DFT results

| compound | symmetry | case | method | formation energy [eV per atom] | experimental value |
|---|---|---|---|---|---|
| BeO | P42/mnm | no spin | DFT (r2SCAN) | -2.96 | BeO (bromellite, P63mc): formation enthalpy -145.7 kcal/mol |
| Na2Se2O7 | #15 | - | hybrid DFT (HSE06) | -1.05 | Na2Se2O7 (phase not stated): formation enthalpy -1319.2 kJ/mol, or -1.2429 eV/atom (single crystal, 298.15 K, from enthalpy of dissolution in water, solution calorimetry) |
| Mn4LiO8 | #8 | - | r²SCAN+U | -1.93 | - |
| Mn2Co3Ga | R-3m | - | DFT (r2SCAN) | -0.17 | - |
| Al21C2N | #150 | NM calculation | DFT (r2SCAN) | -0.10 | - |
| FeZnBi2Te5 | #2 | - | r²SCAN+rVV10 | -0.26 | - |
| TaNF2 | P21/m | - | r²SCAN+rVV10 | -2.58 | - |
| CuVSi | #15 | - | DFT (r2SCAN) | -0.32 | - |
| VAg2LiO4 | #13 | - | DFT (r2SCAN) | -1.66 | - |
| Sn3VO5 | Pmmn | - | r²SCAN+U+rVV10 | -1.58 | - |
| SrHfPtAu2 | C2/m | no spin | DFT (r2SCAN) | -0.92 | - |
| Sn3S5 | #6 | - | r²SCAN+rVV10 | -0.50 | - |
| Cr3V2Si | #164 | NM calculation | DFT (r2SCAN) | -0.11 | - |
| CoGeNS2 | #194 | - | r²SCAN+rVV10 | -0.26 | - |
| WSnO5 | #2 | - | r²SCAN+rVV10 | -2.15 | - |
| GaCoYTe5 | #12 | - | r²SCAN+rVV10 | -0.67 | - |
| AlCo2LaO5 | #1 | - | r²SCAN+U | -2.54 | - |
| SnFeZn5Cd2S9 | #8 | - | DFT (r2SCAN) | -0.79 | - |
| SnPtIrSiSb | #4 | - | r²SCAN+rVV10 | -0.47 | - |
| Bi2Se3 | P63/m | - | r²SCAN+rVV10 | -0.39 | Bi2Se3 (R-3m): formation enthalpy -0.291 eV/atom (298 K, high-temperature calorimetry) |
| Sc2O5Se | #14 | - | r²SCAN+rVV10 | -2.80 | - |
| KWO6N | #4 | NM calculation | r²SCAN+rVV10 | -1.59 | - |
| Be2LiBO4 | #121 | - | DFT (r2SCAN) | -2.73 | - |
| TcTi2O6 | #162 | - | DFT (r2SCAN) | -2.70 | - |
| IrZrYO6 | #14 | - | DFT (r2SCAN) | -2.64 | - |
| PdFeSb4 | #10 | - | r²SCAN+rVV10 | -0.16 | - |
| Cu4HfO4 | Pcca | - | DFT (r2SCAN) | -1.53 | - |
| GaInFeYN4 | #160 | - | DFT (r2SCAN) | -0.55 | - |
| Ru4LaNaAs4 | #65 | - | DFT (r2SCAN) | -0.66 | - |
| CsInO2 | R-3m | - | DFT (r2SCAN) | -1.63 | - |
| PtCo3 | #59 | - | DFT (r2SCAN) | -0.10 | - |
| CuMnFeO3 | P21/m | - | DFT (r2SCAN) | -1.46 | - |